compound; case; functional; remark; bond length Ru-O [Å]; shortest bond length Ru-Ru [Å]; longest bond length Ru-Ru [Å]; bond length Ru-O (to the adsorbate) [Å]
Ru(0001), with a quarter layer of O in hcp hollows (2×2); "surface Ru atom (bonded to O and 9 Ru, and to O of the adsorbate; 1.1 Å below the adsorbate-free surface's top heavy atom; one of 2 alike) beside reacted N2O (split into N2 (on Ru) and O (on Ru)), coverage 0.99 per nm²"; r2SCAN+rVV10; other products may be lower; 2.03; 2.60; 2.84; 2.01